At the r2SCAN molecular dynamics level, one impact of a neutral 8 eV He atom on pristine tungsten (100) surface (incident along the normal, on a line that passes 1.18 Å from W at the top and 1.79 Å from W at the top, slab at 0 K) (remark: one trajectory, not a mean) shows a largest depth attained by He along the inward normal from the uppermost host atom (negative above it) of -0.31 Å, a closest approach d_min of the incident particle to any W atom of 1.42 Å and an energy of the most energetic W recoil in the target of 0.23 eV.